TaRe (space group Pm-3m) was studied in r²SCAN+rVV10, where its formation energy equals -0.51 eV per atom.

Within r²SCAN, Y3AlPo6 (space group Cmc21) is found to have a formation energy of -1.04 eV per atom.

Within r²SCAN, CaHf3Pt3CuSn3Sb (space group R3m) is found to have a formation energy of -0.95 eV per atom.

RbK3Si8 (space group P6/mmm) was studied in r²SCAN, where its formation energy equals 0.03 eV per atom.

Zn2SnSiP4 (space group I-4) was studied in HSE06+D3, where its formation energy equals -0.30 eV per atom.

BiSnGa (space group R3m, rhombohedral) was studied in r²SCAN+rVV10, where its formation energy equals 0.12 eV per atom.

Pt₃Ir₂P₁₀ (space group P2₁/c, monoclinic) was studied in r²SCAN, where its formation energy equals -0.79 eV per atom.

SrCN2 (space group Pnnm) was studied in HSEsol, where its formation energy equals -0.90 eV per atom. Experimentally, SrCN2 (phase not stated) has a formation enthalpy of -72.5 kcal/mol, or -0.786 eV/atom (298 K).

O3-NaCoO2 (space group R-3m) was studied in r²SCAN+rVV10, where its formation energy equals -1.63 eV per atom.

Within r²SCAN, Sn₄In₄Ca (space group I4/mmm, tetragonal) is found to have a formation energy of -0.07 eV per atom.

Within r²SCAN+U, W₃Ni₂Cs₂O₁₂ (space group P2₁3, cubic) is found to have a formation energy of -2.06 eV per atom.

Within r²SCANh, chalcopyrite MgSiN₂ (space group I-42d, tetragonal) is found to have a formation energy of -1.35 eV per atom.